Computed values

Calculations on monoclinic niobium titanium vanadium oxide Nb2TiVO8 (Cm) with DFT (r2SCAN) (remark: doubtful: it includes the strain energy of another functional's geometry) yield a formation enthalpy of -2.90 eV/atom. Calculations on a sheet of PtSSe (P-3m1) (1 layer) with PET-OMat-S (machine-learned potential) (remark: doubtful: it includes the strain energy of another functional's geometry) yield a formation enthalpy of -0.37 eV/atom. Calculations on rhombohedral InSbSTe2 (R3m) with MS2 (remark: doubtful: it includes the strain energy of another functional's geometry) yield a formation enthalpy of -0.19 eV/atom. Calculations on rhombohedral Bi2MnSe2Te2 (R3m) with DFT (LDA) (remark: doubtful: it includes the strain energy of another functional's geometry) yield a formation enthalpy of -0.21 eV/atom.